Simulation summary

Calculations on Ti2CN (space group P-1) with HSE12s yield a density of states within about 0.4 eV of the Fermi level of 0.244 states/eV per atom.
Calculations on a neutral vacancy on the vanadium sublattice (v(V)) (8-fold site) in IrMo5V6 (space group Immm) (supercell size: 24 atoms) with r²SCAN+D3(BJ)+SOC yield a density of states within about 0.4 eV of the Fermi level of 0.705 states/eV per atom.